DFT (LDA) run on L10 MnGa [P4/mmm], +1% uniaxial strain along [110] (remark: not the ground state) finished: DOS within ~0.4 eV of EF = 1.269 states/eV per atom, max. atomic spin moment ms = 2.698 μ_B
DFT (LDA) run on cinnabar (mercury(II) sulfide) [P3221, No. 154], at 1.5 GPa finished: hole effective mass mh* harmonically averaged over directions = 0.439 m_0
AK13 run on NO2 (nitrogen(IV) oxide) [P-1, No. 2], at 1.5 GPa (remark: doubtful) finished: electron band mass = 4.70 m_0
BLYP run on PtNiGeSi [Pm] finished: DOS within ~0.2 eV of EF = 0.321 states/eV per atom
HSEsol run on Co3Pd [Pmmn, No. 59] finished: volume = 12 Å³ per atom
DFT (r2SCAN) run on Ag2CaSiS4 [Pmn21, No. 31] finished: longest S bond length in the first coordination shell = 2.139 Å
rSCAN run on Hf2MoPt [P4/mmm, No. 123] finished: DOS within ~0.2 eV of EF = 0.663 states/eV per atom, avg. Fermi velocity vF = 4.263 10⁵ m/s
HISS run on Pt2ZnSi2 [C2/m, No. 12] finished: bulk modulus K = 171 GPa
DFT (r2SCAN) run on CaLaIr4As4 [P4/mmm], +3% biaxial strain in the (001) plane finished: cell parameter a = 4.165 Å, cell length c = 11.40 Å, theoretical density = 10.47 g/cm3, average nearest-neighbor distance = 2.643 Å, shortest Ca–X distance (X in the first shell) = 3.293 Å, longest Ca bond length in the first coordination shell = 3.493 Å
DFT (PBEsol) run on W7Si [Fmmm] (remark: doubtful: it relaxed to a cell whose proportions differ from the given one's by over 8%) finished: volume = 15 Å³ per atom
r2SCAN+rVV10 run on NiPtPd4Au2 [I4/mmm, No. 139] finished: computed bandgap energy = 0.0 eV
DFT (PBEsol) run on ordered Mg0.5Zn0.5O [P3m1, No. 156], +3% [11-20] uniaxial strain, lateral dimensions fixed (remark: doubtful) finished: hole effective mass mh* harmonically averaged over directions = 0.725 m_0
r2SCAN+rVV10 run on SnS2O8 [C2/m, No. 12] (remark: doubtful) finished: hole effective mass mh* harmonically averaged over directions = 5.383 m_0
r2SCAN-L run on HfPt8 [I4/mmm, No. 139] finished: DOS within ~0.2 eV of EF = 0.953 states/eV per atom
r2SCAN+D3(BJ) run on C6H3Cl3 [C2/c, No. 15], -1.6% (001) biaxial strain finished: hole effective mass mh* harmonically averaged over directions = 1.853 m_0, strain energy = 0.586 meV/atom, average in-plane stress (tensile positive) = -0.356 GPa
PET-OMat-S (machine-learned potential) run on Hf2OsSi2 [C2/m, No. 12] finished: bulk modulus K = 180 GPa